Compound, Symmetry, System, Method, Remark, Substitution energy [eV]
TaSi2, P3212, "vanadium incorporated on the Si sublattice, 1 out of 18", r²SCAN, -, 1.27
ordered Sn1.5Si1.5N4, C2, "Al incorporated on the Si sublattice (site 2 of 2), 1 out of 6", BEEF-vdW, doubtful: it includes the strain energy of another functional's geometry, 0.09
Sr2AuCu, P21/m, "Hf incorporated on the Sr sublattice (next to 3 Au and 4 Cu), 1 out of 16", r²SCAN+SOC, doubtful: it includes the strain energy of another functional's geometry, 1.65
Y4Zn3In, R-3m, "Pb incorporated on the In sublattice, 1 out of 4", HSE06, -, -0.06
CuAuSn, I4/mmm, "Li incorporated on the Cu sublattice, 1 out of 10", HSE06, -, -0.85
SrMgIn2Al, I-4m2, "Sn incorporated on the Mg sublattice, 1 out of 5", r²SCAN+SOC, -, 0.57
InBiO2, R-3m, "Cd incorporated on the In sublattice, 1 out of 7", r²SCAN, doubtful, 0.98
CaPtGeSi2, I4mm, "Zn substituting for Ge, 1 in 9", BLYP, doubtful: it includes the strain energy of another functional's geometry, -0.02
Sr2RuAlO6, Fm-3m, "Na incorporated on the Sr sublattice, 1 out of 8", SCAN+rVV10, not the ground state; doubtful: it includes the strain energy of another functional's geometry, 4.41
ZnAl2Se4, I-42m, "Sn incorporated on the Al sublattice, 1 out of 10", PET-OMat-S (machine-learned potential), -, 1.82
SrSc2O4, Cmcm, "La incorporated on the Sr sublattice, 1 out of 6", MACE-MPA-0 (machine-learned potential), -, -1.16
MnRu2Sb, Fm-3m, "Sc substituting for Mn, 1 in 8", PBEsol, -, -2.19